Calculations on a Ca substitutional on Zr (Ca(Zr)) in baddeleyite (ZrO2) with DD-RSH-CAM (remark: this charge state isn't settled) yield a nearest-neighbour Ca–O distance, charge state +2 of 2.17 angstrom, a Ca off-site displacement, q = +2 of 0.25 angstrom, a nearest-neighbour Ca–O distance, charge state +1 of 2.23 angstrom, a Ca off-site displacement, q = +1 of 0.28 angstrom, a nearest-neighbour Ca–O distance, charge state 0 of 2.23 angstrom and a Ca off-site displacement, q = 0 of 0.18 angstrom.
With r2SCAN meta-GGA, we obtain for a Ca substitutional on Pb (Ca(Pb)) in PbZrO3 (space group Pbam) (on the 4h site with 8 O neighbours at a mean 2.73 Å) (remark: this charge state isn't settled) a nearest-neighbour Ca–O distance, charge state +1 of 2.46 angstrom, a Ca off-site displacement, q = +1 of 0.10 angstrom, a nearest-neighbour Ca–O distance, charge state 0 of 2.45 angstrom, a Ca off-site displacement, q = 0 of 0.12 angstrom, a nearest-neighbour Ca–O distance, charge state -2 of 2.31 angstrom and a Ca off-site displacement, q = -2 of 0.11 angstrom.
Calculations on a Ca substitutional on Zn (Ca(Zn)) in Zn2SnO4 (space group P4122) (on the 4c site with 4 O neighbours at a mean 1.99 Å) with DD-RSH-CAM (remark: this charge state isn't settled) yield a nearest-neighbour Ca–O distance, charge state +1 of 2.12 angstrom, a Ca off-site displacement, q = +1 of 0.21 angstrom, a nearest-neighbour Ca–O distance, charge state 0 of 2.16 angstrom and a Ca off-site displacement, q = 0 of 0.02 angstrom.
Calculations on a Ca substitutional on Ga (Ca(Ga)) in ZnInGaO4 (space group R3m) with DD-RSH-CAM yield a nearest-neighbour Ca–O distance, charge state +1 of 2.07 angstrom, a Ca off-site displacement, q = +1 of 0.44 angstrom, a nearest-neighbour Ca–O distance, charge state 0 of 2.11 angstrom, a Ca off-site displacement, q = 0 of 0.07 angstrom, a nearest-neighbour Ca–O distance, charge state -1 of 2.15 angstrom and a Ca off-site displacement, q = -1 of 0.03 angstrom.
With r2SCAN meta-GGA, we obtain for a Ca substitutional on W (Ca(W)) in WO3 (space group P21/c) (remark: this charge state isn't settled) a nearest-neighbour Ca–O distance, charge state -2 of 2.17 angstrom, a Ca off-site displacement, q = -2 of 0.20 angstrom, a nearest-neighbour Ca–O distance, charge state -4 of 2.18 angstrom and a Ca off-site displacement, q = -4 of 0.11 angstrom.
With DD-RSH-CAM, we obtain for a Ca substitutional on Hf (Ca(Hf)) in polar orthorhombic HfO2 (space group Pca21) a nearest-neighbour Ca–O distance, charge state 0 of 2.12 angstrom, a Ca off-site displacement, q = 0 of 0.24 angstrom, a nearest-neighbour Ca–O distance, charge state -2 of 2.18 angstrom and a Ca off-site displacement, q = -2 of 0.06 angstrom.
With r2SCAN meta-GGA, we obtain for a Ca substitutional on Sn (Ca(Sn)) in rutile SnO2 (space group P42/mnm) a nearest-neighbour Ca–O distance, charge state 0 of 2.12 angstrom, a Ca off-site displacement, q = 0 of 0.33 angstrom, a nearest-neighbour Ca–O distance, charge state -1 of 2.19 angstrom, a Ca off-site displacement, q = -1 of 0.08 angstrom, a nearest-neighbour Ca–O distance, charge state -2 of 2.20 angstrom and a Ca off-site displacement, q = -2 of 0.00 angstrom.
With r2SCAN meta-GGA, we obtain for a Ca substitutional on Si (Ca(Si)) in α-quartz SiO2 (space group P3221) (remark: this charge state isn't settled) a nearest-neighbour Ca–O distance, charge state +4 of 2.28 angstrom, a Ca off-site displacement, q = +4 of 2.36 angstrom, a nearest-neighbour Ca–O distance, charge state +3 of 2.13 angstrom, a Ca off-site displacement, q = +3 of 2.15 angstrom, a nearest-neighbour Ca–O distance, charge state +1 of 2.21 angstrom and a Ca off-site displacement, q = +1 of 1.74 angstrom.